DFT results

At the r2SCAN with semicore states level, an O atom (bonded to 2 In and 2 Zn at 2.06 to 2.17 Å) in amorphous In-Ga-Zn-O (In:Ga:Zn = 2:1:3) (no defects, quench #7) (remark: such values missed their lab check; a learned potential made the glass) shows a quadrupole coupling C_Q of ¹⁷O of 3.36 MHz.